First-principles data

DFT-PBEsol gives MgYIr₄ (F-43m) an incompressibility of 216 GPa.
GFN1-xTB (tight binding) gives ordered Al₀.₂In₀.₂Ga₀.₆P (Cm) a volume per atom of 22.8 Å3/atom.